Calculated properties

compound; symmetry; theory; result
Zr6PdGe2; P-62m; DFT-r2SCAN; "width of the hyperbolic region 0.00 eV; mean imaginary part of the interband dielectric function from 800 to 2500 nm 37"
LiAgNpO5; C2/c; DFT-r2SCAN; formation energy from the elements -1.92 eV/atom